cubic AlP(110)/rhombohedral ZnSnF6(01-12), fit 2 was studied in r2SCAN+rVV10, where its work of separation equals 1.03 J/m², its shortest distance across equals 1.79 Å and its interface dipole equals -1.59 eV.
cubic ZnSe(110)/tetragonal SnO2(110), fit 2 was studied in r2SCAN+rVV10, where its work of separation equals 0.704 J/m², its shortest distance across equals 1.84 Å and its interface dipole equals -1.11 eV.
Fm-3m LiCl(100) on I4/mmm Ca4P2O(001) was studied in r2SCAN+rVV10, where its work of separation equals 0.465 J/m², its shortest distance across equals 2.53 Å and its interface dipole equals 0.463 eV.
C9CsNi3Y4 [Pmn2_1, orthorhombic] was studied in DFT-r2SCAN, where its volume equals 15.0 Å³/atom.